Calculated properties

Within DFT-r2SCAN, GaMgScZn in F-43m is found to have a shear modulus of 46.7 GPa, an E of 115 GPa, a Poisson's ratio of 0.23, a ρ of 4.76 g cm⁻³, a bulk modulus of elasticity of 72.2 GPa and an AU of 0.70.
Within DFT-r2SCAN, Ge₂O₅Sr in Cmce is found to have a convex hull distance ΔE_hull of 19 meV/atom, an atomization energy per atom of 5.21 eV per atom and a ρ of 5.68 g cm⁻³.
BaSb2Te4 in Fdd2 was studied in r²SCAN+rVV10, where its mean Bader charge on barium atoms equals 1.39 e, its mean Bader charge on antimony atoms equals 0.65 e and its mean Bader charge on tellurium atoms equals -0.67 e.
CaNi₅P₃ in Cmcm was studied in DFT-r2SCAN, where its absorption cross section per unit volume of a small sphere in water from 400 to 700 nm equals 22 μm²/μm³ and its absorption cross section per unit volume of a small sphere in water from 700 to 1350 nm equals 5.6 μm²/μm³.